{"formula": "indium zinc oxide (amorphous, 5 In per 1 Zn)", "case": "O vacancy (charge +1; the missing O was bonded to 3 In; nearest metals In at 2.3 Å, In at 2.4 Å, In at 2.8 Å, In at 3.0 Å and In at 3.2 Å)", "xc": "HSE06 hybrid DFT", "remark": "not checked against measurements; a learned potential made the glass; it may ionize in a larger cell", "energy measured from the midpoint of the two neighbouring charge states' energies (never thermodynamically stable if positive) [eV]": 0.71}
{"formula": "the first intermediate in the aqueous cleavage of the Si-Ge bond of SiH3-GeH3 (a cluster model of SiGe) by F⁻", "case": "3 further explicit waters, etchant at 1 mol/L, associative path; at this point: adduct", "xc": "ωB97M-V/SMD//B3LYP-D4", "Si–Ge(leaving group) Wiberg bond index": 0.80, "IAO net charge q(Si) of the central atom [e]": 0.69, "IAO charge q(Ge) of the leaving atom [e]": 0.03, "Wiberg bond order (WBO) of the new silicon–fluorine bond": 0.29}
{"formula": "one K atom on free-standing pristine monolayer 1T-HfSe2", "xc": "RPBE on r2SCAN+rVV10 geometries", "remark": "the same calculation in r2SCAN+rVV10 missed its lab check; may not be converged", "energy at the penetration transition state, referenced to the free atom [eV]": 3.40}
{"formula": "In-Ga-Zn oxide (amorphous, 2:1:2 metal atomic ratio)", "case": "Zn atom (bonded to 4 O at 1.91 to 2.07 Å), defect-free, quenched sample 2", "xc": "LAK on r2SCAN geometries", "remark": "such values missed their lab check; a learned potential made the glass; the sign means little, as η is near 1", "⁶⁷Zn C_Q [MHz]": 18.9}